Computed values

compound	case	method	remark	result
bond scission of adsorbed CHOH that gives HCO* and H* on molybdenum (110)	-	rev-vdW-DF2	this method missed its lab check	activation barrier relative to the adsorbed reactant 0.65 eV
reaction AlH2(Cp)* → AlH(Cp)* + H* on Al-terminated Al3Ta(110)	-	rev-vdW-DF2	this method missed its lab check; the top lies below the separated reactants or products	activation barrier relative to the adsorbed reactant 0.72 eV; saddle-point energy with respect to the gaseous reactant -1.78 eV
Ru–ring bond cleavage in adsorbed Ru(cyclo[CCHCHCHCH]) on Ru(0001), giving Ru* and cyclo[CCHCHCHCH]*	-	RPBE//rev-vdW-DF2	-	activation barrier relative to the adsorbed reactant 0.79 eV
dissociation of adsorbed SiO into adsorbed O and Si on Si-terminated tetragonal MoSi2(112)	-	rev-vdW-DF2	this method missed its lab check; the surface itself rearranges	activation barrier relative to the adsorbed reactant 0.84 eV
reaction NbCp(CO)2* → Nb(CO)2* + (Cp)* on Si-terminated NbSi2(10-12)	-	r2SCAN+rVV10//rev-vdW-DF2	the same calculation in rev-vdW-DF2 missed its lab check; a much lower path may exist; DFT didn't follow the whole path	activation barrier relative to the adsorbed reactant 2.51 eV
the reaction CCCHCHCC* → CCHCHCC* + C* on Al/Ni-terminated NiAl(110)	-	optB88-vdW//rev-vdW-DF2	the same calculation in rev-vdW-DF2 missed its lab check	activation barrier relative to the adsorbed reactant 1.79 eV
Al(C2H5)I* → Al(C2H5)* + I* on the Al-terminated θ-CuAl2(001) surface	-	rev-vdW-DF2	this method missed its lab check; the saddle has no imaginary mode on a rigid slab	activation barrier relative to the adsorbed reactant 0.28 eV
the reaction (CH3)2NNH2* → N(CH3)2* + NH2* on W(110)	-	r2SCAN+rVV10//rev-vdW-DF2	the same calculation in rev-vdW-DF2 missed its lab check	activation barrier relative to the adsorbed reactant 0.40 eV; saddle-point energy with respect to the gaseous reactant -1.73 eV
the reaction CNH2* → CNH* + H* on N-terminated ε-TaN(10-11)	-	rev-vdW-DF2	this method missed its lab check	activation barrier relative to the adsorbed reactant 1.08 eV
surface dissociation step N2(ad) → 2 N(ad) on rhodium(111) with a pre-existing chlorine coverage of 7.0 atoms per nm²	1.01 nm² cell	rev-vdW-DF2	this method missed its lab check on clean surfaces' barriers; the layer rearranges into a higher form than its reference, and a lower one may exist	activation barrier relative to the adsorbed reactant 3.22 eV; E_a,rev (from separately adsorbed products) 2.13 eV; saddle-point energy with respect to the gaseous reactant 3.11 eV
reaction Ti(N(CH3)2)4* → Ti(N(CH3)2)3* + N(CH3)2* on Si-terminated C54-TiSi2(111)	-	rev-vdW-DF2	this method missed its lab check	activation barrier relative to the adsorbed reactant 0.31 eV; saddle-point energy with respect to the gaseous reactant -1.55 eV
the reaction Al(CH3CH(CH2)CH3)Cl* → Al(CH3CH(CH2)CH3)* + Cl* on Al-terminated RuAl(100)	-	rev-vdW-DF2	this method missed its lab check	activation barrier relative to the adsorbed reactant 0.56 eV
CCN(a) → C2(a) + N(a) on the Si-terminated (110) face of Mo3Si	-	rev-vdW-DF2	this method missed its lab check	activation barrier relative to the adsorbed reactant 1.01 eV
scission of AlH2Br* into AlH2* and Br* on γ-TiAl(110) terminated by Al	-	r2SCAN+rVV10//rev-vdW-DF2	the same calculation in rev-vdW-DF2 missed its lab check; a bond is so stretched that an adsorbate may be little more than its pieces; the slab's lower magnetic state isn't used	activation barrier relative to the adsorbed reactant 0.55 eV
the reaction CH3I* → CH3* + I* on Ni-terminated δ-Ni2Si(100) (axes b < a < c)	-	RPBE//rev-vdW-DF2	-	activation barrier relative to the adsorbed reactant 0.55 eV; saddle-point energy with respect to the gaseous reactant 0.12 eV
Mo(NH3)Br3* → Mo(HBr)(NH2)Br2* on the Mo/N-terminated β-Mo2N(001) surface	-	RPBE//rev-vdW-DF2	the barrier may be far too high, as the path may not begin at the reactant's lowest pose; only an estimate, as no saddle converged	activation barrier relative to the adsorbed reactant 1.66 eV